At the hybrid DFT (HSE06) level, In3GaP3Sb (#8) (+3% uniaxial strain along [010], other dimensions held) shows a computed smallest direct gap of 0.325 eV.

According to rev-vdW-DF2, B4N2PSb (#160) has a density of states within about 0.2 eV of the Fermi energy of 0.156 states/eV per atom.

According to r2SCAN+rVV10, Ga2TeS (P-3m1) has a computed smallest direct gap of 0.228 eV.

At the DFT (PBEsol) level, InGa3As2Sb2 (Pmm2) shows a V/N of 27.0 Å³ per atom.

At the DFT (r2SCAN) level, Mg3CdSn2S6 (#99) (remark: doubtful: the gap is so narrow that the bands may be crossed or inverted) shows a computed smallest direct gap of 0.994 eV.

At the DFT (PBEsol) level, Ti4MoGa (#124) shows a B_0 of 132 GPa.

At the DFT (LDA) level, ScAgLi2 (#225) shows a V/N of 15.8 Å³ per atom.

At the DFT (PBEsol) level, Cs4MgCdGe2 (#12) (on the lattice of Cs4MgCdPb2) shows a B_0 of 6 GPa.